Calculated properties

With SevenNet-l3i5 (machine-learned potential), we obtain for BiSbN2Cl2 (Cmmm, orthorhombic) an E_form of 0.15 eV/atom. With SevenNet-0 (machine-learned potential), we obtain for Cu2In3 (C2/m, monoclinic) (remark: doubtful: it relaxed to a cell whose proportions differ from the given one's by over 8%) an E_form of 0.12 eV/atom. When ZnS (phase not stated) is measured, the formation enthalpy is -48.5 kcal/mol (298 K). Calculations on zinc(II) sulfide (ZnS) (P3m1, trigonal) with MACE-MPA-0 (machine-learned potential) yield an E_form of -0.82 eV/atom. Calculations on In3GaP3As (Pmm2) with DFT (PBE) (remark: doubtful: it includes the strain energy of another functional's geometry) yield an E_form of -0.26 eV/atom. Calculations on MgY2NiAu (Cmmm) with revPBE yield an E_form of -0.57 eV/atom. With rev-vdW-DF2, we obtain for SiSeCl2 (C2/m, monoclinic) an E_form of -0.30 eV/atom. With DFT-LDA, we obtain for PtRuGeSi (Pmn2_1, orthorhombic) an E_form of -0.51 eV/atom. Calculations on RuCu2Al6 (I4/mmm) with vdW-DF-cx yield an E_form of -0.16 eV/atom. Calculations on hexagonal lithium antimonide with DFT (PBEsol) yield an E_form of -0.64 eV/atom. Calculations on ScTi3Al12 (P4mm, tetragonal) with MACE-MPA-0 (machine-learned potential) yield an E_form of -0.39 eV/atom. Calculations on HfSnGe2O8 (Cmmm, orthorhombic) with SCAN yield an E_form of -2.32 eV/atom. Calculations on Zr2Ti2CoPt (C2/m, monoclinic) with DFT (PBEsol) yield an E_form of -0.57 eV/atom. With r2SCAN+rVV10, we obtain for MgPbS2 (R3m, rhombohedral) an E_form of -1.02 eV/atom. Calculations on hafnium monosulfide (HfS) (P6_3mc, hexagonal) with DFT-LDA yield an E_form of -1.26 eV/atom. Calculations on ordered Ta0.75Nb0.25N (P3m1, trigonal) with MACE-MPA-0 (machine-learned potential) yield an E_form of -0.82 eV/atom. Calculations on a two-dimensional (2D) nanosheet of ordered W0.5Mo0.5Te2 with DFT (PBEsol) yield an E_form of -0.17 eV/atom. Calculations on Zn2SnSe2Te (Imm2, orthorhombic) with DFT (PBEsol) yield an E_form of -0.31 eV/atom. Calculations on SiGe2 (P-3m1) with DFT-LDA yield an E_form of 0.01 eV/atom. With DFT (PBE), we obtain for ScSnInC2 (P-4m2, tetragonal) an E_form of 0.74 eV/atom. With DFT (PBE), we obtain for SrZrCo4Ge4 (C2/m, monoclinic) (remark: doubtful: it includes the strain energy of another functional's geometry) an E_form of -0.35 eV/atom. With DFT-LDA, we obtain for Cd3Cu5O8 (Imm2) (remark: doubtful: it includes the strain energy of another functional's geometry) an E_form of -0.74 eV/atom. Calculations on ScTaO4 (P-4m2) with r2SCAN meta-GGA yield an E_form of -3.34 eV/atom. With DFT (PBE), we obtain for cubic Ba2BiTaO6 (Fm-3m, cubic) an E_form of -2.55 eV/atom. Calculations on Ir2GaPb (P-6m2, hexagonal) with DFT (PBEsol) yield an E_form of 0.11 eV/atom. With DFT (PBE), we obtain for FePb2TaSe6 (Fm-3m, cubic) an E_form of -0.18 eV/atom. With PET-OMat-S (machine-learned potential), we obtain for Sn2Si4CGe5 (P3m1) an E_form of 0.30 eV/atom. Calculations on K2Na2OBr2 (I4/mmm, tetragonal) with DFT (PBEsol) yield an E_form of -1.46 eV/atom. With SevenNet-l3i5+D3(BJ) (machine-learned potential), we obtain for BaAl2SnO6 (R32) an E_form of -2.42 eV/atom. With RPBE, we obtain for Ba2SrTi3O9 (P4mm, tetragonal) (remark: doubtful: it includes the strain energy of another functional's geometry) an E_form of -3.05 eV/atom. Calculations on ordered Ga0.75In0.25P (P3m1, trigonal) with r2SCAN meta-GGA yield an E_form of -0.45 eV/atom. Calculations on GaScO3 (I4/mcm) with DFT (PBEsol) (remark: doubtful: it includes the strain energy of another functional's geometry) yield an E_form of -2.13 eV/atom. With DFT (PBEsol), we obtain for TaVC (P3m1) (remark: doubtful: it includes the strain energy of another functional's geometry) an E_form of -0.54 eV/atom.